{"formula": "rhombohedral CdMnBr4", "sg": "R-3m", "xc": "BEEF-vdW", "maximum local spin moment [μB]": 4.488}